formula & symmetry & case & observed & functional & calculated E$_{g}$ [eV] \\
\hline
In$_{2}$O & R-3m & - & - & HSE06+D3(BJ) & 0.0 \\
MgZnGa4O8 & Amm2 & - & Zn0.5Mg0.5Ga2O4 (alloy, spinel, Fd-3m): optical gap 4.75 eV (single crystal, 298 K, direct, from α² extrapolation, optical absorption) & HSE06 & 4.1 \\
RuYF$_{6}$ & R-3m & - & - & WC & 0.0 \\
V2CSb & P63/mmc & +3% biaxial strain in the (0001) plane & - & HISS+SOC & 0.0 \\
Fe$_{3}$CoSi$_{4}$ & R3 & - & - & r2SCAN & 0.0 \\
DyHgPb & F-43m & - & - & PBEsol+SOC & 0.0 \\
AgBC$_{4}$N$_{4}$ & P-43m & under uniaxial strain of -1.6% in the [001] direction & - & PBEsol & 4.1 \\
NaAgSe & Cmme & - & - & HSE06 & 2.8 \\
Rb$_{2}$MoOCl$_{5}$ & I4mm & ε$_{biax}$ = +2% in the (110) plane & - & r2SCAN & 1.4 \\
Zr$_{2}$HfPdSi$_{4}$ & Pm & under uniaxial strain of +3.6% in the [100] direction & - & r2SCAN & 0.0 \\
HfAl$_{2}$F$_{8}$ & C2/m & - & - & GW (G₀W₀@r²SCAN) & 6.1 \\
D0a NbNi$_{3}$ & - & under uniaxial strain of -3% in the [100] direction & - & HSE06 & 0.0 \\